1. rhombohedral ordered CaHg0.75Cd0.25 [R-3m, #166]: DFT (r2SCAN) Hg 5d PDOS per atom integrated over occupied states 10, occupied Hg 5d band center relative to the Fermi level -7.54 eV, Cd 4d PDOS per atom integrated over occupied states 10, occupied Cd 4d band center relative to the Fermi level -9.00 eV
2. monoclinic PtSr6As2N [P21/c, #14]: r²SCAN+rVV10 Pt 5d PDOS per atom integrated over occupied states 9.6, Pt 5d-band center vs. VBM (occupied states) -3.01 eV, As 4s PDOS per atom integrated over occupied states 1.8, As 4s-band center vs. VBM (occupied states) -10.34 eV, As 4p PDOS per atom integrated over occupied states 4.8, As 4p-band center vs. VBM (occupied states) -2.23 eV
3. orthorhombic Al2Rb4S5 [Pna21, #33]: r²SCAN+rVV10 Rb 4p PDOS per atom integrated over occupied states 6.0, Rb 4p-band center vs. VBM (occupied states) -10.14 eV, Al 3p PDOS per atom integrated over occupied states 1.7, S 3p PDOS per atom integrated over occupied states 5.1, S 3p-band center vs. VBM (occupied states) -1.31 eV
4. PbCuTe2O7 [Pbcm]: r²SCAN+U Pb 6s PDOS per atom integrated over occupied states 1.9, Pb 6s-band center vs. VBM (occupied states) -5.32 eV, Pb 6p PDOS per atom integrated over occupied states 0.8, Pb 6p-band center vs. VBM (occupied states) -2.87 eV, Cu 3d PDOS per atom integrated over occupied states 9.2, Cu 3d-band center vs. VBM (occupied states) -3.11 eV
5. Y3Fe2Sn4 [P-1]: DFT (r2SCAN) Sn 5p PDOS per atom integrated over occupied states 3.0, occupied Sn 5p band center relative to the Fermi level -2.72 eV
6. Ca3Rh2(SeO3)6 [R-3c]: DFT (r2SCAN) Rh 4d PDOS per atom integrated over occupied states 7.3, Rh 4d-band center vs. VBM (occupied states) -2.05 eV, Se 4p PDOS per atom integrated over occupied states 2.1, Se 4p-band center vs. VBM (occupied states) -5.77 eV, O 2p PDOS per atom integrated over occupied states 4.9, O 2p-band center vs. VBM (occupied states) -3.79 eV
7. monoclinic NpIn2Br4Cl2 [C2/m, #12]: r²SCAN+U In 5s PDOS per atom integrated over occupied states 1.9, In 5s-band center vs. VBM (occupied states) -1.90 eV, In 5p PDOS per atom integrated over occupied states 0.7, Np 6d PDOS per atom integrated over occupied states 2.2, Np 5f PDOS per atom integrated over occupied states 3.8, Np 5f-band center vs. VBM (occupied states) -1.40 eV
8. Li4TiO4 [Cmcm]: DFT (r2SCAN) Ti 3d PDOS per atom integrated over occupied states 2.1, Ti 3d-band center vs. VBM (occupied states) -2.06 eV, O 2p PDOS per atom integrated over occupied states 5.2, O 2p-band center vs. VBM (occupied states) -1.37 eV
9. hexagonal V3Nb2Ge [P63/mmc, #194]: DFT (r2SCAN) Nb 4d PDOS per atom integrated over occupied states 4.3, occupied Nb 4d band center relative to the Fermi level -1.77 eV, V 3d PDOS per atom integrated over occupied states 4.0, occupied V 3d band center relative to the Fermi level -1.44 eV, Ge 4s PDOS per atom integrated over occupied states 1.3, occupied Ge 4s band center relative to the Fermi level -9.60 eV
10. hexagonal Zn3Au2CuSc3 [P-62m, #189]: DFT (r2SCAN) Sc 3d PDOS per atom integrated over occupied states 2.0, occupied Sc 3d band center relative to the Fermi level -2.09 eV, Cu 3d PDOS per atom integrated over occupied states 9.8, occupied Cu 3d band center relative to the Fermi level -3.32 eV, Au 5d PDOS per atom integrated over occupied states 9.6, occupied Au 5d band center relative to the Fermi level -5.46 eV
11. tetragonal Zn2IrRuCo2Ta2 [P-4m2, #115]: DFT (r2SCAN) Ir 5d PDOS per atom integrated over occupied states 8.1, occupied Ir 5d band center relative to the Fermi level -3.53 eV, Zn 3d PDOS per atom integrated over occupied states 9.9, occupied Zn 3d band center relative to the Fermi level -7.24 eV
12. orthorhombic C4H7N2O3PZn [P212121, #19]: r²SCAN+rVV10 O 2p PDOS per atom integrated over occupied states 5.1, O 2p-band center vs. VBM (occupied states) -2.67 eV, N 2p PDOS per atom integrated over occupied states 3.3, N 2p-band center vs. VBM (occupied states) -4.60 eV, H 1s PDOS per atom integrated over occupied states 0.7, H 1s-band center vs. VBM (occupied states) -5.34 eV
13. tetragonal AlPt6Y [P4/mmm, #123]: DFT (r2SCAN) Y 4d PDOS per atom integrated over occupied states 2.2, occupied Y 4d band center relative to the Fermi level -3.36 eV, Pt 5d PDOS per atom integrated over occupied states 9.0, occupied Pt 5d band center relative to the Fermi level -3.32 eV, Al 3p PDOS per atom integrated over occupied states 2.1, occupied Al 3p band center relative to the Fermi level -5.03 eV
14. orthorhombic C18H12ClCu2N4O2 [Ama2, #40]: r²SCAN+rVV10 Cu 3d PDOS per atom integrated over occupied states 9.5, Cu 3d-band center vs. VBM (occupied states) -1.63 eV, C 2p PDOS per atom integrated over occupied states 2.6, C 2p-band center vs. VBM (occupied states) -5.56 eV, O 2p PDOS per atom integrated over occupied states 4.7, O 2p-band center vs. VBM (occupied states) -4.47 eV
15. orthorhombic GaInMgY [Pmmm, #47]: DFT (r2SCAN) Y 4d PDOS per atom integrated over occupied states 2.5, occupied Y 4d band center relative to the Fermi level -1.92 eV, In 5s PDOS per atom integrated over occupied states 1.2, occupied In 5s band center relative to the Fermi level -5.67 eV, In 5p PDOS per atom integrated over occupied states 2.4, occupied In 5p band center relative to the Fermi level -2.54 eV
16. monoclinic GaNi2Ba2 [C2/c, #15]: DFT (r2SCAN) Ba 5p PDOS per atom integrated over occupied states 6.0, occupied Ba 5p band center relative to the Fermi level -13.92 eV, Ni 3d PDOS per atom integrated over occupied states 9.0, occupied Ni 3d band center relative to the Fermi level -1.46 eV, Ga 4s PDOS per atom integrated over occupied states 1.5, occupied Ga 4s band center relative to the Fermi level -6.45 eV
17. trigonal Pt2RhYGe2 [P-3m1, #164]: DFT (r2SCAN) Ge 4s PDOS per atom integrated over occupied states 1.4, occupied Ge 4s band center relative to the Fermi level -9.75 eV, Ge 4p PDOS per atom integrated over occupied states 2.9, occupied Ge 4p band center relative to the Fermi level -4.29 eV
18. C17H13NO3 [P-1]: r²SCAN+rVV10 N 2p PDOS per atom integrated over occupied states 3.6, N 2p-band center vs. VBM (occupied states) -3.92 eV
19. Heusler SnMnCo2: DFT (r2SCAN) Co 3d PDOS per atom integrated over occupied states 8.0, occupied Co 3d band center relative to the Fermi level -1.66 eV, Mn 3d PDOS per atom integrated over occupied states 5.7, occupied Mn 3d band center relative to the Fermi level -2.29 eV, Sn 5s PDOS per atom integrated over occupied states 1.4, occupied Sn 5s band center relative to the Fermi level -8.64 eV
20. tetragonal ZnCo2Ti5Zr2 [P4/mbm, #127]: DFT (r2SCAN) Zr 4d PDOS per atom integrated over occupied states 3.2, occupied Zr 4d band center relative to the Fermi level -1.48 eV, Ti 3d PDOS per atom integrated over occupied states 2.9, occupied Ti 3d band center relative to the Fermi level -1.54 eV, Co 3d PDOS per atom integrated over occupied states 7.9, occupied Co 3d band center relative to the Fermi level -2.28 eV
21. rhombohedral Zr2Sc3 [R-3m, #166]: DFT (r2SCAN) Sc 3d PDOS per atom integrated over occupied states 1.8, occupied Sc 3d band center relative to the Fermi level -0.99 eV, Zr 4d PDOS per atom integrated over occupied states 3.2, occupied Zr 4d band center relative to the Fermi level -1.21 eV
22. Ir4InB4 [P42/n]: DFT (r2SCAN) B 2p PDOS per atom integrated over occupied states 2.5, occupied B 2p band center relative to the Fermi level -5.64 eV
23. monoclinic RhCaSr2O6 [P21/c, #14]: DFT (r2SCAN) Rh 4d PDOS per atom integrated over occupied states 6.4, Rh 4d-band center vs. VBM (occupied states) -4.73 eV, O 2p PDOS per atom integrated over occupied states 5.1, O 2p-band center vs. VBM (occupied states) -1.79 eV
24. Sr2Au6In [P-3m1]: DFT (r2SCAN) Au 5d PDOS per atom integrated over occupied states 9.8, occupied Au 5d band center relative to the Fermi level -4.33 eV, In 5s PDOS per atom integrated over occupied states 1.5, occupied In 5s band center relative to the Fermi level -5.79 eV, In 5p PDOS per atom integrated over occupied states 2.6, occupied In 5p band center relative to the Fermi level -2.87 eV